DFT results

Q: What does r2SCAN give for a Ge_Al center in hexagonal AlCo₄La in P-6m2, #187 (1 in 6)?
A: The lattice parameter a is 5.235 Å, the c-axis lattice parameter is 3.841 Å, the mean dopant–neighbour distance over the 6 closest atoms is 2.457 Å and the atomic volume change ΔΩ/Ω0 is 0.249 %.

Q: What does r2SCAN give for a neutral V_Co center in cubic CoLaSrH₆ in F-43m, #216 (36-atom cell)?
A: The near-Fermi-level density of states (DOS, window half-width ≈ 0.4 eV) is 0.109 states/eV per atom, the spin polarization near the Fermi level is 99.28 % and the largest single-site spin moment (m_max) is 1.185 Bohr magnetons.

Q: What does mBEEF give for hexagonal AlCoCu in P-62m, #189?
A: The near-Fermi-level density of states (DOS, window half-width ≈ 0.4 eV) is 0.459 states/eV per atom, the spin polarization near the Fermi level is -17.60 % and the largest single-site spin moment (m_max) is 1.475 Bohr magnetons.

Q: What does r2SCAN+SOC give for monoclinic Mo₂Sb₃(100) in C2/m, #12 (5.9 Å film) (remark: doubtful: it includes the strain energy of another functional's geometry)?
A: The surface energy γ is 0.57 J/m2.

Q: What does PBEsol give for trigonal Al₂AgAu₂Mg(10-10) in P-3m1, #164 (11.6 Å film)?
A: The E_vac − EF is 4.68 eV.

Q: What does HSEsol give for a (10-10) film of Sr2CaAg6 (about 7 Å thick ({11-20} on the underlying hexagonal axes), with Au for the outermost Ag)?
A: The near-Fermi-level density of states (DOS, window half-width ≈ 0.2 eV) is 0.239 states/eV per atom.

Q: What does HSEsol give for a (10-10) film of RuB (about 12 Å thick, with Ga for the outermost B) (remark: doubtful)?
A: The E_vac − EF is 4.23 eV.

Q: What does HSE06 give for a Bi_Nb center (4-fold site) in orthorhombic Nb₅Si₃ in Fmmm, #69 (1 in 20) (remark: doubtful: it includes the strain energy of another functional's geometry)?
A: The substitution energy is 6.23 eV.

Task: estimate the mBEEF result for a neutral Al interstitial in In3AlPAs3 in Pm (32-atom cell, from the pure elements) (remark: doubtful: it includes the strain energy of another functional's geometry).
Answer: defect formation energy 3.31 eV

Q: What does r2SCAN give for a slab cut parallel to the (110) plane of TiNaCs₂Cl₆ (about 11 Å thick)?
A: The calculated band gap is 0.36 eV.

Q: What does TM give for a neutral Wᵢ center in orthorhombic WYN₃ in Cmcm, #63 (30-atom cell, from the pure elements) (remark: doubtful: it includes the strain energy of another functional's geometry)?
A: The defect formation energy is 4.62 eV.

Task: estimate the HSE06 result for monoclinic Ni₄La₃Si₂ in C2/m, #12.
Answer: near-Fermi-level density of states (DOS, window half-width ≈ 0.2 eV) 0.593 states/eV per atom

Task: estimate the r2SCAN result for tetragonal AlZnAu₂La(100) in I-4m2, #119 (6.3 Å film).
Answer: E_vac − EF 3.81 eV

Q: What does r2SCAN+SOC give for tetragonal Ag₃Zr₄(100) in I4/mmm, #139 (8.4 Å film) (remark: doubtful: it includes the strain energy of another functional's geometry)?
A: The surface energy γ is 1.78 J/m2.

Q: What does r2SCAN give for a neutral Sc vacancy (site 2 of 2) in Sc2InGaO6 in R3 (40-atom cell, from the pure elements)?
A: The defect formation energy is 14.12 eV.

Task: estimate the MACE-MPA-0 (machine-learned potential) result for cubic Sc₆Mg₂N in Fm-3m, #225.
Answer: lowest optical phonon frequency at Γ (imaginary shown as negative) 45.27 cm-1